Calculated properties

rearranged form of bare monoclinic HfO2(001), then modified (added HCl: 11.4 per nm²), recoil ejection of H2O from the surface, H₂O launched as a whole with 1.796 eV along the outward normal, its O having 1 bond to surface Hf and lying 2.31 Å below the outermost atom, 1.06 nm² surface cell, T = 0 K, single trajectory
functional: r2SCAN molecular dynamics
remark: may be off, as the trajectory didn't conserve energy well
potential energy change at 11.8 fs: 0.19 eV
potential energy change at 25.3 fs: 0.56 eV
potential energy change at 40.3 fs: 0.91 eV
potential energy change at 59.8 fs: 1.22 eV
potential energy change at 85.3 fs: 1.42 eV
potential energy change at 119.8 fs: 1.46 eV

Ge(111) surface with every top-layer atom capped by a single Cl, recoil ejection of GeCl from the surface, single 5.81 eV recoil event, entire GeCl fragment knocked perpendicularly away from the surface, initially held by 3 Ge–Ge bonds with its Ge atom 2.16 Å lower than the highest atom, lateral cell area 1.25 nm², 0 K
functional: r2SCAN molecular dynamics
potential energy change at 16.56 fs: 0.67 eV
potential energy change at 34.95 fs: 2.03 eV
potential energy change at 56.76 fs: 2.99 eV
potential energy change at 82.99 fs: 3.28 eV
potential energy change at 114.25 fs: 3.53 eV
potential energy change at 145.51 fs: 4.16 eV

half-monolayer O on Mo(110), (2×1) structure with O in threefold-coordinated hollow sites, one impact of a neutral 35 eV Ar atom, θi = 0°, aim point 0.1 Å off the centre of the largest gap between the top atoms, impact parameters 1.57 Å to Mo (0.1 Å below the top) and 1.60 Å to Mo (0.1 Å below the top), T = 0 K, depth zero at the host's topmost atom and positive inward
functional: r2SCAN molecular dynamics
remark: one trajectory, not a mean
potential energy change at 36.5 fs: 17.49 eV
potential energy change at 51.4 fs: 18.69 eV
potential energy change at 74.4 fs: 20.09 eV
potential energy change at 104.3 fs: 21.58 eV
potential energy change at 132.5 fs: 23.27 eV
potential energy change at 159.8 fs: 19.52 eV

Si(111):H (1 H per top Si) + 5.2 HF/nm², recoil ejection of H from the surface, PKA: H with 1 H–Si bond to the surface, depth from topmost atom: 1.44 Å, E_PKA = 4.168 eV, direction: outward normal, cell: 1.15 nm², temperature: 0 K, one trajectory
functional: r2SCAN molecular dynamics
potential energy change at 68.38 fs: 3.81 eV

initially bare α-Al2O3(0001), then modified (O replaced by 2 Cl: 5.1 per nm²), recoil ejection of AlCl from the surface, kick along the outward normal to the group fragment of 1 Al and 1 Cl as a whole with ligands that it shared with its neighbours, which has 2 Al-O, 2 Al-Cl and 1 Cl-Al bonds to the surface and whose Al lies 4.32 Å below the highest atom, 1.37 nm² cell at 0 K, one trajectory after a recoil of 9.972 eV
functional: r2SCAN molecular dynamics
remark: may be off, as the trajectory didn't conserve energy well
potential energy change at 172.34 fs: 6.58 eV
potential energy change at 583.57 fs: 6.84 eV
potential energy change at 643.56 fs: 7.03 eV
potential energy change at 709.56 fs: 6.49 eV

9.7 nm⁻² geminal-silanol α-quartz SiO₂(0001) modified by 4.2 nm⁻² HCl, recoil ejection of HCl from the surface, centre-of-mass kick of 0.381 eV on HCl away from the surface along its normal, not covalently bonded, H lying 0.93 Å below the highest atom, 1.44 nm² cell, 0 K, single run
functional: r2SCAN molecular dynamics
remark: may be off, as the trajectory didn't conserve energy well
potential energy change at 35.8 fs: 0.02 eV
potential energy change at 74.8 fs: 0.06 eV
potential energy change at 113.8 fs: 0.08 eV
potential energy change at 157.3 fs: 0.11 eV
potential energy change at 203.8 fs: 0.12 eV
potential energy change at 254.8 fs: 0.14 eV

clean β-Si₃N₄ (0001) surface after reconstruction, one impact of a neutral 25 eV Ar atom, polar angle 0°, aim offset 0.1 Å from the middle of the largest open gap between the top atoms, incoming line 0.24 Å from N (1.7 Å below top) and 1.54 Å from Si (1.9 Å below top), 0 K substrate, depths below the host's highest atom, negative above it
functional: r2SCAN molecular dynamics
remark: one trajectory, not a mean
potential energy change at 1.2 fs: -0.02 eV
potential energy change at 7.1 fs: 0.29 eV
potential energy change at 13.1 fs: 2.56 eV
potential energy change at 20 fs: 9.50 eV
potential energy change at 21.6 fs: 10.21 eV
potential energy change at 34.4 fs: 16.42 eV

pristine (100)-oriented Si₀.₅Ge₀.₅ surface with p(2×2)-ordered asymmetric dimers, one impact of a neutral 35 eV Ar atom, impinging along the normal, 0.1 Å from the highest Si atom, its line 0.10 Å from an Si 0.9 Å down and 1.97 Å from an Ge 3.1 Å down, 0 K slab, depth counted downward from the host's highest atom, negative above it
functional: r2SCAN molecular dynamics
remark: one trajectory, not a mean
potential energy change at 38.6 fs: 11.09 eV
potential energy change at 62.6 fs: 11.68 eV
potential energy change at 111.4 fs: 21.65 eV
potential energy change at 156.4 fs: 24.07 eV
potential energy change at 204.4 fs: 21.34 eV
potential energy change at 246.4 fs: 19.84 eV

TiN(111), with a full layer of NH in the places of the next N, one impact of a neutral 25 eV Ar atom, incident along the normal, on a line that passes 1.44 Å from H 1.0 Å above the top and 1.54 Å from H 1.0 Å above the top, slab at 0 K, depths below the host's highest atom, negative above it
functional: r2SCAN molecular dynamics
remark: one trajectory, not a mean
potential energy change at 65.3 fs: 18.49 eV
potential energy change at 107.3 fs: 14.41 eV
potential energy change at 123.8 fs: 10.20 eV
potential energy change at 138.8 fs: 7.77 eV
potential energy change at 168.3 fs: 8.48 eV
potential energy change at 208.8 fs: 9.86 eV

Cu(100), with half a layer of Cl in fourfold hollows (c(2×2)), recoil ejection of Cu from the surface, one trajectory following a 6.634 eV push of Cu directly away from the surface along its normal, 8 Cu-Cu and 2 Cu-Cl bonds holding it, 1.66 Å beneath the uppermost atom, 1.01 nm² cell at 0 K
functional: r2SCAN molecular dynamics
potential energy change at 102.3 fs: 3.47 eV
potential energy change at 126.29 fs: 3.48 eV
potential energy change at 155.21 fs: 4.74 eV
potential energy change at 181.21 fs: 4.86 eV

pristine Al(110) after an uptake of 2.2 Br atoms nm⁻², recoil ejection of Br from the surface, T = 0 K, cell area A = 0.90 nm², E_recoil = 3.346 eV, outward and ⊥ surface, outermost Br bound to 1 surface Al, single trajectory
functional: r2SCAN molecular dynamics
potential energy change at 290.59 fs: 3.03 eV